## InGaAlSe3 (space group Cm)
r2SCAN+D3(BJ) results
mh* (harmonic average over directions): 1.371 m_0

## cuprite (Cu2O), +4.5% shear strain between [110] and [001]
BEEF-vdW results
mh* (harmonic average over directions): 0.598 m_0
total energy per atom referenced to zero strain: 0.863 meV per atom
stress in shear: 0.459 GPa
observed: unstrained Cu2O (Pn-3m): hole mass = 0.58 m_e (cyclotron resonance)

## monoclinic Bi2 Cl1 In1 Se4 (space group C2/m)
GGA-PBEsol results
mh* (harmonic average over directions): 0.437 m_0
GH: 21.47 GPa
Hill Young's modulus EH: 55.12 GPa
Poisson's ratio (Voigt–Reuss–Hill average): 0.284
vL (polycrystal): 3.142 km s⁻¹

## monoclinic C5H5FBrN (space group P2_1/m), at 1.5 GPa
DFT-LDA results
remark: doubtful
mh* (harmonic average over directions): 2.141 m_0

## cubic F6 K2 N1 Na1 (space group Fm-3m)
DFT-LDA results
remark: doubtful
mh* (harmonic average over directions): 6.386 m_0

## cubic Cs2 F6 Li1 Rh1 (space group Fm-3m)
SG4 results
remark: doubtful
mh* (harmonic average over directions): 8.489 m_0

## Pb2SnMg2Se5 (space group I4mm)
GGA-PBEsol results
mh* (harmonic average over directions): 0.176 m_0

## triclinic C46H44N6O2 (space group P-1)
SCC-DFTB+LJ (tight binding) results
remark: doubtful
mh* (harmonic average over directions): 6.558 m_0

## tetragonal Hg3 Se4 Sn1 (space group I-42m)
r2SCAN meta-GGA results
remark: doubtful: the gap is so narrow that the bands may be inverted
mh* (harmonic average over directions): 0.722 m_0

## cubic O6 Pb1 Si1 Ti2 (space group Fm-3m), at 8 GPa
LAK results
mh* (harmonic average over directions): 0.427 m_0

## monoclinic F1 Na1 O2 Se1 (space group P2_1/m)
HSE06 hybrid DFT results
remark: doubtful
mh* (harmonic average over directions): 6.032 m_0

## In2AlTeSe2 (space group Cm)
rev-vdW-DF2 results
mh* (harmonic average over directions): 0.173 m_0